Calculated properties

Compound & Symmetry & Theory & Remark & Energy of mixing from CoRh2S4 and CoRh2Se4 in the Fd-3m structure [meV/atom] \\
\hline
CoRh$_2$S$_3$Se & R$\bar{3}$m, #166 & SevenNet-0 (machine-learned potential) & doubtful: the cell and its end members may not have kept one structure & 7.492 \\
CoRh$_2$SSe$_3$ & R$\bar{3}$m, #166 & HSE & doubtful: it includes the strain energy of another functional's geometry & 6.359 \\